{"formula": "Sr2PdH4", "sg": "I4/mmm", "xc": "PBEsol on HSE06 bands with spin–orbit coupling", "remark": "doubtful", "μ_n (∥ c, T = 300 K) [cm2/V·s]": 1.099}
{"formula": "Sc2CS", "sg": "R3m", "xc": "PBEsol on HSE06 bands with spin–orbit coupling", "μ_n (∥ c, T = 300 K) [cm2/V·s]": 219.7, "cross-plane electron mobility (normal to the strained plane, 300 K) [cm2/V·s]": 219.7}
{"formula": "ordered Ge0.5Si0.5C", "sg": "P-4m2", "xc": "PBEsol on HSE06 bands with spin–orbit coupling", "μ_n (∥ c, T = 300 K) [cm2/V·s]": 2085}
{"formula": "ordered Sn0.5Ge0.25Si0.25", "sg": "P-4m2", "case": "under 2 GPa pressure", "xc": "PBEsol on HSE06 bands with spin–orbit coupling", "μ_n (∥ c, T = 300 K) [cm2/V·s]": 13630}
{"formula": "Ge2Si", "sg": "I-4m2", "xc": "PBEsol on HSE06 bands with spin–orbit coupling", "μ_n (∥ c, T = 300 K) [cm2/V·s]": 286.8, "μ_h (300 K, directional average) [cm2/V·s]": 1868, "μ_h,ab (300 K) [cm2/V·s]": 1866, "hole mobility μ_h along [001] at 300 K [cm2/V·s]": 1872}